RbAgH2Cl4 (space group I222), using the RbAgH2Br4 cell parameters by MN12-SX => calculated band gap 4.08 eV